| crystal | space group | method | avg. Bader charge (Y) [e] | avg. Bader charge (Sb) [e] | avg. Bader charge (Te) [e] |
|---|---|---|---|---|---|
| Y<sub>5</sub>Sb<sub>4</sub>Te | I4/mmm | r²SCAN+rVV10 | 1.73 | -1.79 | -1.49 |